Calculated properties

formula	symmetry	system	functional	remark	result
monoclinic Sc2TiSiO7	Cm, monoclinic	-	PBEsol	doubtful	hole mass (harmonic mean over directions) 4.680 m_e
tetradymite-type Bi2Te2Se	R-3m	-	r2SCAN	-	hole mass (harmonic mean over directions) 0.181 m_e
orthorhombic BaPbHfZrO6	Pmmm, orthorhombic	-	r2SCAN	doubtful	hole mass (harmonic mean over directions) 1.659 m_e
tetragonal CdTeMoO6	P-421m, tetragonal	sheet, 2 monolayers	rev-vdW-DF2	-	hole mass (harmonic mean over directions) 2.067 m_e
monoclinic ordered GeS0.5Se0.5	P21/m, monoclinic	sheet, 2 monolayers	LDA	-	hole mass (harmonic mean over directions) 0.170 m_e
cubic intermetallic Ti4Pt4Sn3Pb	P-43m, cubic	-	PBE	-	hole mass (harmonic mean over directions) 0.723 m_e
orthorhombic aluminum zirconium oxide Al2ZrO5	Cmcm, orthorhombic	-	r2SCAN	-	hole mass (harmonic mean over directions) 1.183 m_e; shear modulus (Hill average) 77.38 GPa; Young's modulus (Hill average) 201.7 GPa; Poisson's ratio (Hill average) 0.303; longitudinal speed of sound in a polycrystal 8.083 km/s; transverse speed of sound in a polycrystal 4.296 km/s
Ba2SnTiO6	Fm-3m	-	RPBE	doubtful	hole mass (harmonic mean over directions) 1.148 m_e
trigonal gallium aluminum indium nitride Ga3AlIn2N6	P31m, trigonal	-	optB88-vdW	-	hole mass (harmonic mean over directions) 0.398 m_e
trigonal ZrSSe	P3m1, trigonal	sheet, 2 monolayers	r2SCAN	-	hole mass (harmonic mean over directions) 0.239 m_e
monoclinic Ti2GeO6	C2, monoclinic	-	PBE+U	doubtful	hole mass (harmonic mean over directions) 2.825 m_e
monoclinic ordered Hf0.5Ti0.5S2	C2/c, monoclinic	sheet, 1 ML	PBE+D3(BJ)	-	hole mass (harmonic mean over directions) 0.194 m_e
monoclinic ordered Sn0.5Ge0.5S0.5Se0.5	Pm, monoclinic	sheet, 4 monolayers	rVV10	-	hole mass (harmonic mean over directions) 0.457 m_e
trigonal Pd3P2S8	P-3m1, trigonal	sheet, 1 ML	PBE+D3(BJ)	doubtful	hole mass (harmonic mean over directions) 1.077 m_e
monoclinic InSe	C2/m, monoclinic	sheet, 4 monolayers	r²SCAN+D3(BJ)	-	hole mass (harmonic mean over directions) 0.942 m_e
monoclinic GeSi2N4	P21/m, monoclinic	-	GFN1-xTB (tight binding)	-	hole mass (harmonic mean over directions) 2.093 m_e
orthorhombic SiP	Cmc21	sheet, 2 layers	r²SCAN+D3(BJ)	-	hole mass (harmonic mean over directions) 2.067 m_e
Cd2ZnCl6	C2/m	sheet, 1 layer	PBE+D3(BJ)	doubtful	hole mass (harmonic mean over directions) 1.191 m_e
monoclinic Sn3S4Se2	C2/m, monoclinic	-	vdW-DF-C09	-	hole mass (harmonic mean over directions) 0.569 m_e
CdI2-type SnSe2	-	sheet, 1 ML	PBE+D3	-	hole mass (harmonic mean over directions) 0.363 m_e
SnGeSi2O8	C2	-	LDA	-	hole mass (harmonic mean over directions) 2.523 m_e
rhombohedral lead zinc sulfide PbZnS2	R3m, rhombohedral	-	r2SCAN	-	hole mass (harmonic mean over directions) 0.684 m_e
orthorhombic ordered Zn0.5Cd0.5S0.25Se0.25Te0.5	Pmm2, orthorhombic	-	PBE	doubtful	hole mass (harmonic mean over directions) 0.153 m_e
monoclinic HfSnGeSi3N8	Pm, monoclinic	-	PBEsol	doubtful	hole mass (harmonic mean over directions) 1.353 m_e